Crystal & Space group & Functional & Optical permittivity ε_opt & Refractive index n & Δn & Optical reflectivity at photon energies below E_g & Clamped-ion polarisability [Å³ per formula unit] \\
\hline
TlAlBr₄ & P2/c & DFT-HSE06 & 3.32 & 1.82 & 0.032 & 0.085 & 20.7 \\